DFT results

Q: What does r2SCAN+rVV10 give for Ca8BiSb5 (I-4)?
A: The shear modulus is 20.5 GPa, the Young's modulus is 52.9 GPa, the Poisson ratio is 0.29, the density is 4.47 g/cm³, the hydrostatic bulk modulus is 42.3 GPa and the universal anisotropy index is 0.49.

Q: What does r2SCAN give for Cs3PO4 (Pnma)?
A: The shear modulus is 13.2 GPa, the Young's modulus is 34.7 GPa, the Poisson ratio is 0.32, the density is 4.63 g/cm³, the hydrostatic bulk modulus is 31.2 GPa and the universal anisotropy index is 0.28.

Q: What does r2SCAN+rVV10 give for Cu2GaSnTe4 (copper gallium tin telluride) (I-42m, #121)?
A: The shear modulus is 11.7 GPa, the Young's modulus is 32.6 GPa, the Poisson ratio is 0.39, the density is 5.88 g/cm³, the hydrostatic bulk modulus is 50.4 GPa and the universal anisotropy index is 0.48.

Task: estimate the r2SCAN+U result for TiV3O8 (titanium vanadium oxide) (P1, #1).
Answer: shear modulus 61.9 GPa, Young's modulus 166 GPa, Poisson ratio 0.34, density 3.92 g/cm³, hydrostatic bulk modulus 167 GPa and universal anisotropy index 0.24

Q: What does r2SCAN give for CuAgAl2 (Cmcm)?
A: The shear modulus is 22.8 GPa, the Young's modulus is 63.9 GPa, the Poisson ratio is 0.40, the density is 6.29 g/cm³, the hydrostatic bulk modulus is 101 GPa and the universal anisotropy index is 1.3.

Q: What does r2SCAN+rVV10 give for barium orthothiophosphate (Ba3P2S8) (P21/c, #14)?
A: The shear modulus is 20.0 GPa, the Young's modulus is 50.7 GPa, the Poisson ratio is 0.27, the density is 3.64 g/cm³, the hydrostatic bulk modulus is 36.2 GPa and the universal anisotropy index is 0.33.

Task: estimate the r2SCAN result for Nb6FeAs2 (niobium iron arsenide) (P-62m, #189).
Answer: shear modulus 83.9 GPa, Young's modulus 219 GPa, Poisson ratio 0.31, density 8.50 g/cm³, hydrostatic bulk modulus 189 GPa and universal anisotropy index 0.02

Task: estimate the r2SCAN+rVV10 result for C3H16Cd2N2O14S3 (P-1, #2).
Answer: shear modulus 14.8 GPa, Young's modulus 38.2 GPa, Poisson ratio 0.29, density 2.87 g/cm³, hydrostatic bulk modulus 29.4 GPa and universal anisotropy index 1.6

Q: What does r2SCAN give for Sc3Cu2Ag intermetallic (P4/mmm, #123)?
A: The shear modulus is 40.9 GPa, the Young's modulus is 107 GPa, the Poisson ratio is 0.31, the density is 5.71 g/cm³, the hydrostatic bulk modulus is 93.4 GPa and the universal anisotropy index is 0.28.

Q: What does r2SCAN+rVV10 give for AgNb2Se4S2 (C2/m, #12)?
A: The shear modulus is 19.1 GPa, the Young's modulus is 49.3 GPa, the Poisson ratio is 0.29, the density is 5.73 g/cm³, the hydrostatic bulk modulus is 32.0 GPa and the universal anisotropy index is 4.6.

Q: What does r2SCAN give for Au3SiP7 (P21/m, #11)?
A: The shear modulus is 53.3 GPa, the Young's modulus is 136 GPa, the Poisson ratio is 0.28, the density is 6.94 g/cm³, the hydrostatic bulk modulus is 101 GPa and the universal anisotropy index is 0.92.

Task: estimate the r2SCAN+rVV10 result for Bi4SnS7 (bismuth tin sulfide) (P-3m1, #164).
Answer: shear modulus 22.5 GPa, Young's modulus 56.2 GPa, Poisson ratio 0.25, density 6.32 g/cm³, hydrostatic bulk modulus 33.7 GPa and universal anisotropy index 1.6

Task: estimate the r2SCAN result for FeRh4Zn2Ga intermetallic (P4/mmm, #123).
Answer: shear modulus 93.7 GPa, Young's modulus 244 GPa, Poisson ratio 0.30, density 10.4 g/cm³, hydrostatic bulk modulus 208 GPa and universal anisotropy index 0.33

Task: estimate the r2SCAN result for Sr2Ir2In3 (C2/m).
Answer: shear modulus 33.3 GPa, Young's modulus 86.4 GPa, Poisson ratio 0.30, density 8.84 g/cm³, hydrostatic bulk modulus 66.9 GPa and universal anisotropy index 1.3

Q: What does r2SCAN give for Y3Ag4Al4 intermetallic (Immm, #71)?
A: The shear modulus is 45.3 GPa, the Young's modulus is 115 GPa, the Poisson ratio is 0.27, the density is 5.88 g/cm³, the hydrostatic bulk modulus is 78.8 GPa and the universal anisotropy index is 0.77.

Task: estimate the r2SCAN result for Ta3Pt4 (I4/mmm).
Answer: shear modulus 91.8 GPa, Young's modulus 246 GPa, Poisson ratio 0.34, density 19.1 g/cm³, hydrostatic bulk modulus 258 GPa and universal anisotropy index 2.1

Task: estimate the r2SCAN result for Sc4FeGa12 (Im-3m).
Answer: shear modulus 50.7 GPa, Young's modulus 128 GPa, Poisson ratio 0.27, density 6.28 g/cm³, hydrostatic bulk modulus 91.7 GPa and universal anisotropy index 0.04

Q: What does r2SCAN give for Mg4GaSn intermetallic (P4/mmm, #123)?
A: The shear modulus is 27.8 GPa, the Young's modulus is 69.3 GPa, the Poisson ratio is 0.24, the density is 3.28 g/cm³, the hydrostatic bulk modulus is 45.3 GPa and the universal anisotropy index is 0.09.

Task: estimate the r2SCAN result for MgNiAl (Pnma).
Answer: shear modulus 31.7 GPa, Young's modulus 85.5 GPa, Poisson ratio 0.35, density 4.05 g/cm³, hydrostatic bulk modulus 91.1 GPa and universal anisotropy index 4.0

Q: What does r2SCAN give for SrRuAgP (strontium ruthenium silver phosphide) (P4/nmm, #129)?
A: The shear modulus is 27.7 GPa, the Young's modulus is 72.9 GPa, the Poisson ratio is 0.32, the density is 6.24 g/cm³, the hydrostatic bulk modulus is 60.6 GPa and the universal anisotropy index is 4.6.

Task: estimate the r2SCAN result for zirconium (Zr) (P63/mmc, #194).
Answer: shear modulus 27.8 GPa, Young's modulus 75.5 GPa, Poisson ratio 0.36, density 6.42 g/cm³, hydrostatic bulk modulus 89.3 GPa and universal anisotropy index 0.35
When Zr (hcp, P63/mmc) is measured, the Young's modulus is 99 GPa (polycrystal, commercially pure grade 702, may contain Hf), the density is 6.57 g/cm³ (293 K) and the bulk modulus is 95.3 GPa (298 K, self-consistent average of single-crystal elastic constants). When Zr (hexagonal, P63/mmc) is measured, the shear modulus is 33 GPa. When Zr (α (hcp), P63/mmc) is measured, the Poisson's ratio is 0.35 (298 K).

Task: estimate the r2SCAN+rVV10 result for Ba2MgIn2Sb4 (barium magnesium indium antimonide) (C2/m, #12).
Answer: shear modulus 18.8 GPa, Young's modulus 48.3 GPa, Poisson ratio 0.28, density 5.93 g/cm³, hydrostatic bulk modulus 36.3 GPa and universal anisotropy index 0.81

Q: What does r2SCAN give for ilmenite sodium antimonate (R-3, #148)?
A: The shear modulus is 41.9 GPa, the Young's modulus is 108 GPa, the Poisson ratio is 0.29, the density is 4.94 g/cm³, the hydrostatic bulk modulus is 74.1 GPa and the universal anisotropy index is 1.9.
In the lab, NaSbO3 (R-3) shows a density of 4.8 g/cm³ (powder, commercial grade, about 95% pure).

Task: estimate the r2SCAN result for SrTiH5 (strontium titanium hydride) (Pnma, #62).
Answer: shear modulus 30.1 GPa, Young's modulus 74.6 GPa, Poisson ratio 0.24, density 3.13 g/cm³, hydrostatic bulk modulus 47.1 GPa and universal anisotropy index 0.21

Task: estimate the r2SCAN+U result for Bi2ZnMnO6 (R3).
Answer: shear modulus 35.4 GPa, Young's modulus 96.4 GPa, Poisson ratio 0.36, density 8.70 g/cm³, hydrostatic bulk modulus 111 GPa and universal anisotropy index 4.4

Task: estimate the r2SCAN result for CoNi2RhIr intermetallic (P21/m, #11).
Answer: shear modulus 114 GPa, Young's modulus 295 GPa, Poisson ratio 0.30, density 12.8 g/cm³, hydrostatic bulk modulus 240 GPa and universal anisotropy index 1.0

Task: estimate the r2SCAN result for YMgPd5As2 (P4/mmm).
Answer: shear modulus 34.5 GPa, Young's modulus 95.1 GPa, Poisson ratio 0.38, density 8.67 g/cm³, hydrostatic bulk modulus 128 GPa and universal anisotropy index 0.75

Q: What does r2SCAN+rVV10 give for Ag2GaSbTe4 (Fmm2)?
A: The shear modulus is 11.9 GPa, the Young's modulus is 32.1 GPa, the Poisson ratio is 0.35, the density is 6.03 g/cm³, the hydrostatic bulk modulus is 30.7 GPa and the universal anisotropy index is 1.8.

Task: estimate the r2SCAN result for MgHf5 intermetallic (P-62m, #189).
Answer: shear modulus 59.4 GPa, Young's modulus 148 GPa, Poisson ratio 0.25, density 11.5 g/cm³, hydrostatic bulk modulus 98.3 GPa and universal anisotropy index 0.01

Task: estimate the r2SCAN+rVV10 result for La4AsP2N (Cmcm, #63).
Answer: shear modulus 33.1 GPa, Young's modulus 85.4 GPa, Poisson ratio 0.29, density 5.39 g/cm³, hydrostatic bulk modulus 66.5 GPa and universal anisotropy index 0.56

Task: estimate the r2SCAN result for Ni2CuZn intermetallic (P4/mmm, #123).
Answer: shear modulus 64.3 GPa, Young's modulus 173 GPa, Poisson ratio 0.34, density 9.12 g/cm³, hydrostatic bulk modulus 182 GPa and universal anisotropy index 3.2

Q: What does r2SCAN give for Ba2Ni4CuSi4 (barium nickel copper silicide) (C2/m, #12)?
A: The shear modulus is 34.4 GPa, the Young's modulus is 89.4 GPa, the Poisson ratio is 0.30, the density is 5.60 g/cm³, the hydrostatic bulk modulus is 73.7 GPa and the universal anisotropy index is 1.8.